Computed values

- Heusler Cu2TiAl, single-crystalline, (001) top surface, in-plane current with I ⟂ [110], specularity parameter p = 0 at all surfaces: r2SCAN + a Boltzmann size-effect model (remark: not checked against measurements; its bulk resistivity comes from a calculation that missed its lab check) resistivity of a 5 nm wide square wire at 295 K 40.2 μΩ·cm, resistivity of a 10 nm wide square wire at 295 K 27.0 μΩ·cm, resistivity of a 20 nm wide square wire at 295 K 20.7 μΩ·cm
- NiAs-type nickel bismuthide, monocrystalline, zero surface specularity, mean over crystallographic orientations: RPBE + a Boltzmann size-effect model (remark: not checked against measurements; its bulk resistivity comes from a calculation that missed its lab check) resistivity of a 5 nm wide square wire at 295 K 30.4 μΩ·cm, resistivity of a 10 nm wide square wire at 295 K 20.8 μΩ·cm, resistivity of a 20 nm wide square wire at 295 K 15.9 μΩ·cm, resistivity of a 50 nm wide square wire at 295 K 13.1 μΩ·cm
- LiPt [P-6m2], (10-11) top surface, current in that plane and perpendicular to [-12-10], single crystal with fully diffuse surfaces: r2SCAN + a Boltzmann size-effect model (remark: not checked against measurements; its bulk resistivity comes from a calculation that missed its lab check) resistivity of a 5 nm wide square wire at 295 K 72.4 μΩ·cm, resistivity of a 10 nm wide square wire at 295 K 40.8 μΩ·cm, resistivity of a 20 nm wide square wire at 295 K 25.0 μΩ·cm
- D022 HfGa3 [I4/mmm], (001) single crystal, transport along [100], fully diffuse surface scattering (p = 0): r2SCAN + a Boltzmann size-effect model (remark: not checked against measurements; its bulk resistivity comes from a calculation that missed its lab check) resistivity of a 5 nm wide square wire at 295 K 45.9 μΩ·cm, resistivity of a 10 nm wide square wire at 295 K 28.1 μΩ·cm, resistivity of a 20 nm wide square wire at 295 K 19.2 μΩ·cm
- Li2AgSn [F-43m], single-crystalline, (111) top surface, in-plane current with I ⟂ [10-1], specularity parameter p = 0 at all surfaces: r2SCAN + a Boltzmann size-effect model (remark: not checked against measurements; its bulk resistivity comes from a calculation that missed its lab check) resistivity of a 5 nm wide square wire at 295 K 33.0 μΩ·cm, resistivity of a 10 nm wide square wire at 295 K 20.8 μΩ·cm, resistivity of a 20 nm wide square wire at 295 K 14.7 μΩ·cm
- copper disulfide [Pnnm], single-crystalline, (001) top surface, in-plane current with I ⟂ [100], specularity parameter p = 0 at all surfaces: r2SCAN + a Boltzmann size-effect model (remark: not checked against measurements; its bulk resistivity comes from a calculation that missed its lab check) resistivity of a 5 nm wide square wire at 295 K 48.6 μΩ·cm, resistivity of a 10 nm wide square wire at 295 K 37.4 μΩ·cm, resistivity of a 20 nm wide square wire at 295 K 31.6 μΩ·cm
- L12 ZrIr3, (111) single crystal, transport along [10-1], fully diffuse surface scattering (p = 0): r2SCAN + a Boltzmann size-effect model (remark: not checked against measurements; its bulk resistivity comes from a calculation that missed its lab check) resistivity of a 5 nm wide square wire at 295 K 26.4 μΩ·cm, resistivity of a 10 nm wide square wire at 295 K 17.9 μΩ·cm, resistivity of a 20 nm wide square wire at 295 K 13.5 μΩ·cm
- NaTl-type LiZn, single-crystalline, (110) top surface, in-plane current with I ⟂ [1-10], specularity parameter p = 0 at all surfaces: r2SCAN + a Boltzmann size-effect model (remark: not checked against measurements; its bulk resistivity comes from a calculation that missed its lab check) resistivity of a 5 nm wide square wire at 295 K 23.8 μΩ·cm, resistivity of a 10 nm wide square wire at 295 K 15.5 μΩ·cm, resistivity of a 20 nm wide square wire at 295 K 11.2 μΩ·cm
- AuIn2 [Fm-3m], (111) single crystal, transport along [10-1], fully diffuse surface scattering (p = 0): r2SCAN + a Boltzmann size-effect model (remark: not checked against measurements; its bulk resistivity comes from a calculation that missed its lab check) resistivity of a 5 nm wide square wire at 295 K 31.9 μΩ·cm, resistivity of a 10 nm wide square wire at 295 K 19.6 μΩ·cm, resistivity of a 20 nm wide square wire at 295 K 13.4 μΩ·cm
- LiPd2Sn [Fm-3m], (110) single crystal, transport along [1-10], fully diffuse surface scattering (p = 0): r2SCAN + a Boltzmann size-effect model (remark: not checked against measurements; its bulk resistivity comes from a calculation that missed its lab check; the phonons aren't converged; the lattice has imaginary phonons at 295 K in one or more functionals) resistivity of a 5 nm wide square wire at 295 K 27.0 μΩ·cm, resistivity of a 10 nm wide square wire at 295 K 18.1 μΩ·cm, resistivity of a 20 nm wide square wire at 295 K 13.5 μΩ·cm
- NbPd2 [Immm], single-crystalline, (100) top surface, in-plane current with I ⟂ [010], specularity parameter p = 0 at all surfaces: r2SCAN + a Boltzmann size-effect model (remark: not checked against measurements; its bulk resistivity comes from a calculation that missed its lab check) resistivity of a 5 nm wide square wire at 295 K 51.7 μΩ·cm, resistivity of a 10 nm wide square wire at 295 K 36.1 μΩ·cm, resistivity of a 20 nm wide square wire at 295 K 28.1 μΩ·cm
- CrB-type molybdenum monoboride, monocrystalline, zero surface specularity, mean over crystallographic orientations: r2SCAN + a Boltzmann size-effect model (remark: not checked against measurements; its bulk resistivity comes from a calculation that missed its lab check) resistivity of a 5 nm wide square wire at 295 K 28.3 μΩ·cm, resistivity of a 10 nm wide square wire at 295 K 20.4 μΩ·cm, resistivity of a 20 nm wide square wire at 295 K 16.5 μΩ·cm, resistivity of a 50 nm wide square wire at 295 K 14.3 μΩ·cm
- B19 MoRh [Pmma], (001) top surface, current in that plane and perpendicular to [010], single crystal with fully diffuse surfaces: PBEsol + a Boltzmann size-effect model (remark: not checked against measurements; its bulk resistivity comes from a calculation that missed its lab check; the lattice has imaginary phonons at 295 K in one or more functionals) resistivity of a 5 nm wide square wire at 295 K 21.4 μΩ·cm, resistivity of a 10 nm wide square wire at 295 K 16.5 μΩ·cm, resistivity of a 20 nm wide square wire at 295 K 13.9 μΩ·cm
- Ca2MgPd2 [Immm], (001) single crystal, transport along [100], fully diffuse surface scattering (p = 0): r2SCAN + a Boltzmann size-effect model (remark: not checked against measurements; its bulk resistivity comes from a calculation that missed its lab check) resistivity of a 5 nm wide square wire at 295 K 23.8 μΩ·cm, resistivity of a 10 nm wide square wire at 295 K 15.0 μΩ·cm, resistivity of a 20 nm wide square wire at 295 K 10.4 μΩ·cm
- B2 MgAu, (110) single crystal, transport along [001], fully diffuse surface scattering (p = 0): r2SCAN + a Boltzmann size-effect model (remark: not checked against measurements; its bulk resistivity comes from a calculation that missed its lab check) resistivity of a 5 nm wide square wire at 295 K 19.2 μΩ·cm, resistivity of a 10 nm wide square wire at 295 K 12.6 μΩ·cm, resistivity of a 20 nm wide square wire at 295 K 9.22 μΩ·cm
- half-Heusler MgAuSn [F-43m], monocrystalline, zero surface specularity, mean over crystallographic orientations: RPBE + a Boltzmann size-effect model (remark: not checked against measurements; its bulk resistivity comes from a calculation that missed its lab check) resistivity of a 5 nm wide square wire at 295 K 34.5 μΩ·cm, resistivity of a 10 nm wide square wire at 295 K 21.8 μΩ·cm, resistivity of a 20 nm wide square wire at 295 K 15.4 μΩ·cm, resistivity of a 50 nm wide square wire at 295 K 11.6 μΩ·cm